Calculated properties

According to r2SCAN, Ti5MoMn6 [Immm, No. 71] (remark: metallic, and in good metals electrons carry most of the heat) has a B/G ratio of 2.37, a longitudinal sound velocity vL of 5.61 km/s, a sound velocity vT (shear mode) of 2.91 km/s, an average speed of sound of 3.26 km/s, a Debye characteristic temperature of 409 K and a minimal lattice thermal conductivity (k_min) of 1.1 W m-1 K-1.